formula & space group & method & volume [Å³ per atom] \\
\hline
Nb2Co2Al & C2/m & HSE06 hybrid DFT & 14.1 \\
tetragonal Mg₂SeTe & P4/mmm, #123 & r2SCAN meta-GGA & 23.5 \\
Cs2NiBr5 & I4mm & PET-OMat-S (machine-learned potential) & 39.6 \\
orthorhombic MgCd₂S₂Se & Imm2, #44 & MACE-MPA-0 (machine-learned potential) & 26.5 \\
monoclinic Hf₃Zr₃C₂P₂ & Cm, #8 & r2SCAN meta-GGA & 16.3 \\
triclinic Ta₉V₃Nb₂ & P1, #1 & PET-OMat-S (machine-learned potential) & 17.3 \\
Sr2IrNiGa4 & Pm & DFT (PBEsol) & 20.3 \\
Ba2Si3Ge & Imm2 & SOGGA & 24.7 \\
V2Mo5 & C2/m & DFT (PBEsol) & 14.6 \\
monoclinic Be₂Si₂NAs₃ & C2, #5 & PET-OMat-S (machine-learned potential) & 15.9 \\
rhombohedral Co₆Pd & R3̄m, #166 & r2SCAN meta-GGA & 11.5 \\
triclinic Ir₂Rh₃Ni₂ & P1̄, #2 & DFT (PBEsol) & 12.9 \\